## Mo3NP (space group Cmcm)
PBEsol results
remark: without LO-TO splitting
highest zone-center phonon: 658 cm-1